Simulation summary

tetragonal Al₄Co₅Ge (P4/mmm) by r2SCAN -> heat of formation -0.41 eV/atom
monoclinic RhNb (P2/m) by r2SCAN -> ρ 10.37 g/cm³, E_hull (compound itself excluded from the hull) 18 meV atom⁻¹, cohesion energy 6.37 eV/atom, D(EF) 0.97 per eV per atom
triclinic Ni₉LiO₁₀ (P1̄) by r2SCAN -> net magnetic moment μ 0.05 μB/atom
tetragonal Pt₄Pd (I4/m), (101) slab by r2SCAN -> work function 5.20 eV